First-principles data

r2SCAN+D3(BJ)-ATM gives BaCaHf2O6 in #121 a V/N of 13.6 Å3/atom.
MACE-MPA-0 (machine-learned potential) gives Pb3SnTi2O9 in #65 a V/N of 13.0 Å3/atom.